With PET-OMat-S+D3(BJ) (machine-learned potential), we obtain for ZrBaO3 [I4/mcm, No. 140] (+3% isotropic strain within the (001) plane) an energy relative to the unstrained cell of 25.02 meV/atom and a mean in-plane stress, positive in tension of 8.518 GPa.
Calculations on Sn3S2Se [Cmcm, No. 63] (keeping the Pb3S2Se lattice) with optB88-vdW yield a calculated band gap of 0.22 eV.